| compound | method | remark | calculated Tauc gap [eV] | RI at 633 nm |
|---|---|---|---|---|
| amorphous SiO₂-MgO (molar ratio 62:38) | r2SCAN with HSE06's shift | a learned potential made the glass | 6.208 | 1.540 |